At the RPBE level, a sheet of BiSb3Se6 (remark: doubtful) shows a valence band maximum below the vacuum level of 5.63 eV.